Calculated properties

Ti4Nb3Pt2, (10-10)-oriented film, about 8 Å thick, orientation given in the ordered crystal's axes, with nickel in place of the outermost platinum by GGA-PBEsol → mean nearest-neighbor separation 2.538 angstrom, thickness d from the bottommost to the topmost atom 6.127 angstrom, nearest-neighbour separation between a substitutional atom and the host film 2.351 angstrom
Pb4SnSe4Te (Cm), (010) surface, 6.5 Å film by HSE06 hybrid DFT → mean nearest-neighbor separation 2.766 angstrom, z_max − z_min of the slab's atomic positions 4.507 angstrom, min. internuclear distance 2.522 angstrom
Zr3Ir2PdAl3 (P-62m), (10-10) surface, 6.2 Å film by r2SCAN meta-GGA → mean nearest-neighbor separation 2.607 angstrom, z_max − z_min of the slab's atomic positions 4.713 angstrom, min. internuclear distance 2.535 angstrom
BaSr3Zn2 (P4mm), (110) surface, 5.5 Å film by r2SCAN meta-GGA → mean nearest-neighbor separation 3.203 angstrom, z_max − z_min of the slab's atomic positions 3.187 angstrom, min. internuclear distance 3.174 angstrom